According to DFT-PBEsol, epsilon-Ti2N in P42/mnm (+1.2% biaxial strain in the (001) plane) has a lattice constant a of 4.962 Å, a lattice parameter c of 2.985 Å, a theoretical density of 4.958 g/cc, a mean nearest-neighbor separation of 2.061 Å, a shortest Ti nearest-neighbour distance of 2.061 Å and a maximum first-shell bond length around titanium of 2.088 Å. Measurements on unstrained Ti2N (P42/mnm) find a density of 4.91 g/cm³ (X-ray density). Measurements on unstrained Ti2N (rutile, P42/mnm) find a = 4.945, c = 3.034 Å.